Within LAK on r2SCAN geometries, an In atom (neighbours O at 2.04, 2.09 and 2.30 Å; nearest metal Zn at 3.12 Å; 2.88 Å from the defect) with the most spin in its sphere at an O vacancy holding one H (charge 0; as H on metal; the missing O was bonded to 1 In, 1 Ga and 2 Zn; nearest metals Ga at 1.9 Å, Zn at 2.4 Å, Zn at 2.5 Å, In at 2.9 Å and Ga at 3.4 Å) in amorphous InGaZnO4 (cooled at 270 K/ps) (remark: a learned potential made the glass; this form is never the stable one in HSE06) is found to have a net s spin on the atom (in its PAW sphere) of 0.208 electrons, a net p spin on the atom (in its PAW sphere) of 0.115 electrons and a net d spin on the atom (in its PAW sphere) of -0.011 electrons.

Within HSE06, m-phase Hf0.5Zr0.5O2 (P21/c) with a titanium content of 9.38% of all cations (0 GPa, Zr15Hf14Ti3O64 quasirandom supercell, single configuration) is found to have a mean static permittivity (at fixed strain) of 20.1, a lowest principal static permittivity (at fixed strain) of 16.0, a middle principal static permittivity (at fixed strain) of 20.6 and a highest principal static permittivity (at fixed strain) of 23.5.

the Si–C bond-breaking reaction of Si(OH)F2-CH2SiH3 (a cluster modeling SiC or SiCO) with HF2⁻ in water (3 additional explicit water molecules, 1 M etchant, associative mechanism) was studied in PBE0-D3(BJ)/SMD//B3LYP-D4 (remark: this method missed its lab check; the change with temperature is unreliable; B3LYP-D4 and ωB97M-V disagree, so the saddle may be misplaced), where its log10 of the Eyring rate per bond in s⁻¹ (80 °C, 1 mol/L of etchant) equals -5.4.

gaseous Al(OH)2⁻ (singlet, anion of: dihydroxoaluminium) was studied in ωB97X-D3(BJ), where its Hirshfeld charge on the Al atom equals -0.21 e, its least positive Hirshfeld charge on one hydroxo ligand equals -0.41 e and its most positive Hirshfeld charge on one hydroxo ligand equals -0.39 e.

Within RPBE, 5-atom cobalt cluster on the (111) surface of copper (unreacted on the surface) (remark: the same calculation in r2SCAN+rVV10 missed its lab check) is found to have an energy of the heaped or upright form less the flat-lying form of -0.15 eV.

Within LDA, a bilayer of α-In2Se3 (fourfold side down) on α-In2Se3 (fourfold side up) in AcBbA AbBcA stacking (0.5 GPa out-of-plane compression, bottom-to-top site notation, anions capitalized) (remark: not checked against measurements; a layer's own planes slip at some shifts, so it may keep its form only by symmetry) is found to have an energy (enthalpy) relative to AcBbA BcCaB stacking of 120.63 meV per unit cell and an interlayer spacing between the facing atomic planes of 3.631 Å.

Within B2GP-PLYP-D3(BJ)//ωB97X-D3(BJ), gaseous MnCpF (name: (cyclopentadienyl)fluoromanganese) (remark: not checked against measurements; spin-contaminated) is found to have an adiabatic ionization energy of 8.43 eV.

*CH3NH2 → *CH2NH2 + *H on the Co/Si-terminated CoSi(100) facet was studied in harmonic transition-state theory on r2SCAN+rVV10//rev-vdW-DF2 (remark: the same calculation in rev-vdW-DF2 missed its lab check on barriers; the slab's lower magnetic state isn't used), where its log10 of the forward rate constant in s⁻¹ (200 °C) equals 2.1, its log10 of the forward rate constant in s⁻¹ (300 °C) equals 3.9, its log10 of the forward rate constant in s⁻¹ (400 °C) equals 5.1, its log10 of the backward rate constant in s⁻¹ (300 °C, per site at unit coverages) equals 6.9 and its log10 of the reaction probability per collision from the gas (300 °C) equals -0.1.

Within PBE0-D3(BJ)//ωB97X-D3(BJ), neutral loss of CF3 on electron ionization of gaseous Zn(CF3)2 (products: Zn(CF3)⁺ + CF3 + 2 e⁻) (remark: not checked against measurements) is found to have a thermochemical threshold energy at 0 K of 11.02 eV.

Within HISS, oxygen vacancy in amorphous In–Ga–Zn–O (In:Ga:Zn = 3:1:1) (168-atom model no. 4) (remark: a learned potential made the glass; not checked against measurements) is found to have a transition level below conduction band (+2/0, between each charge's most stable site) of 0.04 eV.

Within r2SCAN+rVV10, the reaction SiH3CH3(g) → SiH2CH3* + H* (dissociative adsorption) at the two atoms of one dimer (bare Si and bare Si) on adsorbate-free Si0.25Ge0.75(001)-(2×1) (2.51 nm² simulation cell) (remark: this method missed its lab check on barriers; one random arrangement of the alloy) is found to have an activation barrier (from the adsorbed state) of 0.29 eV, a transition-state energy (relative to the separated reactants) of -0.26 eV, a reverse barrier of 2.02 eV and an overall barrier (largest rise from any state to a later one) of 0.29 eV.

Within RPBE//rev-vdW-DF2, BCl3 adsorbed on the Mo (110) facet (remark: the same calculation in rev-vdW-DF2 missed its lab check on binding energies) is found to have a harmonic free energy of adsorption at 10 Pa (200 °C) of 0.28 eV, a harmonic free energy of adsorption at 10 Pa (300 °C) of 0.53 eV and a harmonic free energy of adsorption at 10 Pa (400 °C) of 0.78 eV.

Within r2SCAN+rVV10, monoclinic (P21/c) Hf0.5Zr0.5O2 with Ba on 6.25% of the cation sites and compensating vacancies on 3.12% of the O sites (clamped to the polar phase's (111) plane at +2% biaxial strain, in its own lowest orientation, one quasi-random Hf15Zr15Ba2O62 cell) (remark: not checked against measurements) is found to have a shortest edge of the pseudocubic cell of 4.978 Å, a middle edge of the pseudocubic cell of 5.170 Å and a longest edge of the pseudocubic cell of 5.343 Å.

Within r2SCAN+rVV10, OH-terminated β-Ga2O3(010) (5.8 terminal and 5.8 bridging groups per nm²) after exchange of 2.9 OH groups per nm² for chlorine (in-plane supercell area: 1.37 nm2) is found to have a number of broken back bonds in the cell of 0.0.

Within r2SCAN+rVV10//rev-vdW-DF2, HCl adsorbed on Al-terminated θ-CuAl2(001) precovered with 13.7 O per nm² (1.46 nm² cell) (remark: the same calculation in rev-vdW-DF2 missed its lab check on clean surfaces; the surface itself rearranges; the layer rearranges into a lower form than its reference; an adsorbed state may be short-lived; the layer has a lower arrangement that the search missed; may include a further rebuilding of the surface) is found to have an adsorption energy (negative if bound) of -0.02 eV.

The etch step *W + *Cl → WCl(g) (the W is an adatom, and takes Cl from the terrace) on Cl-covered W(110) (0.9 Cl atoms per nm² on the terrace) (in-plane supercell area: 1.13 nm2) was studied in RPBE//r2SCAN+rVV10 (remark: not checked against measurements; a higher saddle may lie on the way), where its activation barrier equals 0.48 eV and its reverse barrier (from the adsorbed products) equals 0.29 eV.